1. Ge₆H₁₄O₅ (C2), at 3 GPa: HISS average electron effective mass 0.75 m_e
2. BaSrCuAsO (Cm): r²SCAN average electron effective mass 0.89 m_e